Computed values

Task: estimate the r2SCAN meta-GGA result for Ta at the Ru position (TaRu) in RuCoSr3O6 [R-3c, No. 167] (on 1 of 4 sublattice sites).
Answer: substitution energy E_sub -6.3 eV

Task: estimate the SevenNet-0 (machine-learned potential) result for Ca at the Ti position (CaTi) in L21 AlCu2Ti (on 1 of 8 sublattice sites).
Answer: substitution energy E_sub 0.4 eV

Q: What does SevenNet-l3i5 (machine-learned potential) give for Ti at the Ga position (TiGa) in AlGa2ScN4 [Cmmm, No. 65] (on 1 of 8 sublattice sites)?
A: The substitution energy E_sub is -3.1 eV.

Task: estimate the r2SCAN+rVV10 result for Rh at the In position (RhIn) in chalcopyrite InAgS2 (on 1 of 8 sublattice sites) (remark: doubtful: it includes the strain energy of another functional's geometry).
Answer: substitution energy E_sub 2.7 eV

Task: estimate the DFT (PBEsol) result for La at the Y position (LaY) in fergusonite NbYO4 [C2/c, No. 15] (on 1 of 8 sublattice sites).
Answer: substitution energy E_sub 0.5 eV

Q: What does r2SCAN meta-GGA give for W at the Nb position (WNb) in Al3Ga3Nb2 [P-4m2, No. 115] (on 1 of 8 sublattice sites) (remark: doubtful)?
A: The substitution energy E_sub is 1.5 eV.

Task: estimate the DFT (PBEsol) result for Bi at the Te position (BiTe) (6-fold site) in AgTeO3 [P2_1/m, No. 11] (on 1 of 8 sublattice sites).
Answer: substitution energy E_sub 1.2 eV

Q: What does r2SCAN+rVV10 give for Mn at the Ir position (MnIr) in IrTi3O [Cmcm, No. 63] (on 1 of 6 sublattice sites) (remark: doubtful: it includes the strain energy of another functional's geometry)?
A: The substitution energy E_sub is 1.7 eV.

Q: What does DFT (PBEsol) give for Be at the Fe position (BeFe) in FeB [Cmcm, No. 63] (on 1 of 12 sublattice sites)?
A: The substitution energy E_sub is 0.4 eV.

Q: What does HSE06 hybrid DFT give for Nb at the Zn position (NbZn) in ilmenite-type ZnGeO3 [R-3, No. 148] (on 1 of 8 sublattice sites) (remark: doubtful: it includes the strain energy of another functional's geometry)?
A: The substitution energy E_sub is 1.1 eV.

Task: estimate the DFT (PBEsol) result for C at the N position (CN) in Ga2In2NSb3 [C2, No. 5] (on 1 of 4 sublattice sites).
Answer: substitution energy E_sub 1.7 eV

Task: estimate the rev-vdW-DF2 result for Ga at the Ge position (GaGe) in Ag2BaGeSe4 [I222, No. 23] (on 1 of 4 sublattice sites) (remark: doubtful: it includes the strain energy of another functional's geometry).
Answer: substitution energy E_sub -0.7 eV

Q: What does DFT (PBEsol) give for Co at the Ni position (CoNi) in Ni3PdLaB [P6/mmm, No. 191] (on 1 of 18 sublattice sites)?
A: The substitution energy E_sub is 0.2 eV.

Q: What does HSE06 hybrid DFT give for Sb at the Pb position (SbPb) (site 4 of 5) in SnPb5SSe5 [P1, No. 1] (on 1 of 15 sublattice sites) (remark: doubtful)?
A: The substitution energy E_sub is 1.4 eV.

Task: estimate the MACE-MPA-0 (machine-learned potential) result for Sn at the Ga position (SnGa) in GaFeMnMo [F-43m, No. 216] (on 1 of 8 sublattice sites).
Answer: substitution energy E_sub 1.0 eV

Q: What does r2SCAN meta-GGA give for Y at the Yb position (YYb) in C14 Os2Yb (on 1 of 12 sublattice sites)?
A: The substitution energy E_sub is -0.4 eV.

Q: What does AM05 give for Ga substituting for Sn (site 4 of 4) in SrMg2Sn4 [P-1] (1 in 16)?
A: The substitution energy E_sub is -0.1 eV.

Q: What does DFT (PBEsol) give for Ti at the Lu position (TiLu) (site 3 of 4) in Lu4Sr3O9 [R3, No. 146] (on 1 of 8 sublattice sites)?
A: The substitution energy E_sub is 2.2 eV.

Q: What does SG4 give for B substituting for C (next to 4 W) in W2TiSiC4 [P3m1] (1 in 16) (remark: doubtful: it includes the strain energy of another functional's geometry)?
A: The substitution energy E_sub is 0.5 eV.

Q: What does DFT (PBEsol) give for Se substituting for Sn in alpha-Sn [Fd-3m] (1 in 32)?
A: The substitution energy E_sub is 0.5 eV.

Task: estimate the HSE06 hybrid DFT result for Cd at the Ag position (CdAg) in B11 AgTi [P4/nmm, No. 129] (on 1 of 16 sublattice sites).
Answer: substitution energy E_sub -0.1 eV

Task: estimate the PET-OMAD-S (machine-learned potential) result for substitutional Si (SiPt) in fcc Pt (on 1 of 27 sublattice sites).
Answer: substitution energy E_sub -1.5 eV

Q: What does HSE06 hybrid DFT give for Au at the Cu position (AuCu) (site 3 of 3) in Cu9Hf2Sc [C2/m, No. 12] (on 1 of 27 sublattice sites) (remark: doubtful: it includes the strain energy of another functional's geometry)?
A: The substitution energy E_sub is -0.4 eV.

Q: What does DFT (PBEsol) give for Co at the Ir position (CoIr) in IrTaGe [F-43m, No. 216] (on 1 of 8 sublattice sites)?
A: The substitution energy E_sub is 0.4 eV.

Q: What does OFR2 give for Te at the Cl position (TeCl) (site 1 of 3) in WCl4 [C2/m, No. 12] (on 1 of 24 sublattice sites) (remark: doubtful: it includes the strain energy of another functional's geometry)?
A: The substitution energy E_sub is 1.2 eV.

Q: What does SevenNet-l3i5 (machine-learned potential) give for In at the Mg position (InMg) in AlAu4Sc2Mg [R-3m, No. 166] (on 1 of 4 sublattice sites)?
A: The substitution energy E_sub is 0.4 eV.

Q: What does PET-MAD-S 1.6 (machine-learned potential) give for Ag substituting for Os in Os2B3 [P63/mmc] (1 in 16)?
A: The substitution energy E_sub is 4.3 eV.

Task: estimate the r2SCAN+D3(BJ)+SOC result for Hg substituting for Zn in MgLaZnIn [F-43m] (1 in 8).
Answer: substitution energy E_sub -0.6 eV

Q: What does PET-MAD-S 1.6 (machine-learned potential) give for Lu at the Y position (LuY) in PtYSi [Pnma, No. 62] (on 1 of 8 sublattice sites)?
A: The substitution energy E_sub is 0.1 eV.

Q: What does HSE06 hybrid DFT give for Co at the Si position (CoSi) in hexagonal WSi2 (on 1 of 18 sublattice sites) (remark: doubtful: it includes the strain energy of another functional's geometry)?
A: The substitution energy E_sub is 1.0 eV.

Q: What does r2SCAN+D3(BJ) give for Cl at the S position (ClS) (site 4 of 4) in W3TaS8 [Imm2, No. 44] (on 1 of 16 sublattice sites)?
A: The substitution energy E_sub is -0.3 eV.

Q: What does r2SCAN meta-GGA give for Ta substituting for Pb in rock-salt PbSe [Fm-3m] (1 in 16)?
A: The substitution energy E_sub is 2.6 eV.